Calculated properties

Crystal & System & Theory & Remark & C_Q(⁷¹Ga) [MHz] & Quadrupolar asymmetry \\
\hline
a-InGaZnO4 & Ga atom (bonded to 4 O; 3.54 Å from the defect) at an O vacancy holding two H (charge 0; as two H on metals; the missing O was bonded to 1 In and 2 Ga; nearest metals Ga at 2.0 Å, Ga at 2.0 Å, In at 2.4 Å, Zn at 2.9 Å and Zn at 3.0 Å) & r²SCAN & such values missed their lab check; a learned potential made the glass & 12.0 & 0.48 \\